## BaCaTi2O6 (space group Fm-3m), +1% biaxial strain in the (110) plane
PBEsol results
remark: without LO-TO splitting
top zone-centre optical mode: 794 1/cm